r2SCAN run on Hf4PdRu3 in Pmmm finished: Hf–Ru nearest-neighbor distance = 2.77 Å, Hf–Pd nearest-neighbor distance = 2.82 Å
r2SCAN+U run on CuF6HgZn in C2/c finished: Cu–F nearest-neighbor distance = 1.92 Å, Zn–F nearest-neighbor distance = 2.01 Å, Hg–F nearest-neighbor distance = 2.16 Å
r2SCAN+rVV10 run on Br6Ca2Hg in C2/m finished: Hg–Br nearest-neighbor distance = 2.84 Å, Ca–Br nearest-neighbor distance = 2.88 Å
r2SCAN+rVV10 run on LaPS4 in P21/m finished: P–S nearest-neighbor distance = 2.00 Å, La–S nearest-neighbor distance = 2.85 Å
r2SCAN run on AgCeO8Pa2 in F222 finished: Pa–O nearest-neighbor distance = 2.19 Å, Ag–O nearest-neighbor distance = 2.21 Å, Ce–O nearest-neighbor distance = 2.30 Å
r2SCAN run on Ni5Pt2 in C2/c finished: nearest-neighbour spacing d(Ni–Ni) = 2.46 Å, Ni–Pt nearest-neighbor distance = 2.51 Å
r2SCAN run on Y3IrPd2Al3 in P-62m finished: Ir–Al nearest-neighbor distance = 2.63 Å, Pd–Al nearest-neighbor distance = 2.78 Å, Y–Ir nearest-neighbor distance = 2.89 Å
r2SCAN run on AgMoO5Tl in C2/c finished: Mo–O nearest-neighbor distance = 1.75 Å, Tl–O nearest-neighbor distance = 2.04 Å, Ag–O nearest-neighbor distance = 2.21 Å